First-principles data

Formula	Symmetry	Case	Method	Remark	Lowest optical-branch frequency at the BZ center (negative for an imaginary mode) [1/cm]
Sc2HfMn	P4/mmm	-	DFT (PBEsol)	-	96.58
CuSeO3	P21/m, monoclinic	-	MACE-MPA-0 (machine-learned potential)	-	-395.0
ilmenite NiTiO3	R-3	-1.5% uniaxial strain along [0001], other dimensions held	r2SCAN meta-GGA	not the ground state	200.2
chalcopyrite SnZnAs2	-	-1% biaxial strain in the (001) plane	HSE06 hybrid DFT	-	65.42
cesium rubidium thallium chloride Cs2RbTlCl4	I4/mmm, tetragonal	-	DFT-LDA	-	-49.36
AgCaI2Br	C2, monoclinic	-	HSE06 hybrid DFT	-	14.88
HfRuIrTl	F-43m	-	PET-OMAD-S (machine-learned potential)	-	136.3
Tl4CdP4S	R3m, rhombohedral	at 1.5 GPa	SevenNet-l3i5 (machine-learned potential)	-	25.28
Mn-Co-Al compound Mn2CoAl	F-43m, cubic	+1% uniaxial strain along [001]	MACE-MPA-0 (machine-learned potential)	-	164.6
gallium aluminum nitride Ga4Al3N7	R3m, rhombohedral	on the lattice of Sc4Al3N7	DFT (PBEsol)	-	52.82
Ba3InO	Pm-3m	-	HSE06 hybrid DFT	-	45.50
Hf10PbSi	C2/m	on the lattice of Ti10PbSi	DFT (PBEsol)	doubtful: it relaxed to a cell whose proportions differ from the given one's by over 8%	40.60